Ba2AlAtO6 (Fm-3m) by AFQMC on cohesion (with the RPA's size correction) → AFQMC atomization energy per atom 4.82 eV per atom, fraction of the cohesive energy due to electron correlation 50 %
LiBiSe2 (lithium bismuth selenide) (P3m1) by AFQMC on cohesion (with the RPA's size correction) → AFQMC atomization energy per atom 3.18 eV per atom, fraction of the cohesive energy due to electron correlation 57 %
MgSc2O4 (Fd-3m) by AFQMC on cohesion (with the RPA's size correction) → AFQMC atomization energy per atom 6.54 eV per atom, fraction of the cohesive energy due to electron correlation 30 %
ZrTiO4 (zirconium titanium oxide) (C2/c) by AFQMC on cohesion (with the RPA's size correction) → AFQMC atomization energy per atom 7.17 eV per atom, fraction of the cohesive energy due to electron correlation 37 %
ZnGaON (Pmc21) by AFQMC on cohesion (with the RPA's size correction) → AFQMC atomization energy per atom 4.11 eV per atom, fraction of the cohesive energy due to electron correlation 45 %
NaLiO2 (sodium lithium oxide) (Cmme) by AFQMC on cohesion (with the RPA's size correction) → AFQMC atomization energy per atom 3.37 eV per atom, fraction of the cohesive energy due to electron correlation 49 %
Mg3ZnO4 (magnesium zinc oxide) (P-6m2) by AFQMC on cohesion (with the RPA's size correction) → AFQMC atomization energy per atom 4.72 eV per atom, fraction of the cohesive energy due to electron correlation 31 %
CaSiN2 (Cmce) by AFQMC on cohesion (with the RPA's size correction) → AFQMC atomization energy per atom 5.41 eV per atom, fraction of the cohesive energy due to electron correlation 39 %
alpha-CsHF2 by AFQMC on cohesion (with the RPA's size correction) → AFQMC atomization energy per atom 3.62 eV per atom, fraction of the cohesive energy due to electron correlation 32 %
BaSrMgWO6 (F-43m) by AFQMC on cohesion (with the RPA's size correction) → AFQMC atomization energy per atom 6.05 eV per atom, fraction of the cohesive energy due to electron correlation 40 %
ilmenite AgSbO3 (R-3) by AFQMC on cohesion (with the RPA's size correction) → AFQMC atomization energy per atom 3.90 eV per atom, fraction of the cohesive energy due to electron correlation 56 %
MgAl2Se4 (magnesium aluminum selenide) (R-3m) by AFQMC on cohesion (with the RPA's size correction) → AFQMC atomization energy per atom 3.94 eV per atom, fraction of the cohesive energy due to electron correlation 35 %
InAl3N4 (indium aluminum nitride) (Cm) by AFQMC on cohesion (with the RPA's size correction) → AFQMC atomization energy per atom 5.27 eV per atom, fraction of the cohesive energy due to electron correlation 39 %
AgSbTeSe (P3m1) by AFQMC on cohesion (with the RPA's size correction) → AFQMC atomization energy per atom 2.80 eV per atom, fraction of the cohesive energy due to electron correlation 75 %
AgCuAl2O4 (silver copper aluminum oxide) (P-6m2) by AFQMC on cohesion (with the RPA's size correction) → AFQMC atomization energy per atom 5.32 eV per atom, fraction of the cohesive energy due to electron correlation 37 %
MoB2O6 (P1) by AFQMC on cohesion (with the RPA's size correction) → AFQMC atomization energy per atom 6.09 eV per atom, fraction of the cohesive energy due to electron correlation 40 %
Ra2CaMoO6 (radium calcium molybdenum oxide) (Fm-3m) by AFQMC on cohesion (with the RPA's size correction) → AFQMC atomization energy per atom 5.66 eV per atom, fraction of the cohesive energy due to electron correlation 46 %
LiCa2CuSeS2 (R3m) by AFQMC on cohesion (with the RPA's size correction) → AFQMC atomization energy per atom 4.25 eV per atom, fraction of the cohesive energy due to electron correlation 32 %
Ruddlesden-Popper Ba2ZrO4 by AFQMC on cohesion (with the RPA's size correction) → AFQMC atomization energy per atom 6.37 eV per atom, fraction of the cohesive energy due to electron correlation 34 %
K4HgP2 (potassium mercury phosphide) (R-3m) by AFQMC on cohesion (with the RPA's size correction) → AFQMC atomization energy per atom 2.02 eV per atom, fraction of the cohesive energy due to electron correlation 56 %
Li2SiTeO6 (R3) by AFQMC on cohesion (with the RPA's size correction) → AFQMC atomization energy per atom 4.77 eV per atom, fraction of the cohesive energy due to electron correlation 43 %
Li2B3O4N (I-4m2) by AFQMC on cohesion (with the RPA's size correction) → AFQMC atomization energy per atom 5.93 eV per atom, fraction of the cohesive energy due to electron correlation 29 %
NaLiSrS2 (sodium lithium strontium sulfide) (P3m1) by AFQMC on cohesion (with the RPA's size correction) → AFQMC atomization energy per atom 3.85 eV per atom, fraction of the cohesive energy due to electron correlation 29 %
BrF5 (Cmc21) by AFQMC on cohesion (with the RPA's size correction) → AFQMC atomization energy per atom 1.77 eV per atom, fraction of the cohesive energy due to electron correlation 104 %